Ba8Pd4STe3 (C2/m) was studied in DFT-PBEsol, where its mixing enthalpy with respect to Imma Ba2PdS and Imma Ba2PdTe equals 23.70 meV/atom and its hole effective mass (harmonic mean over directions) equals 0.269 m₀.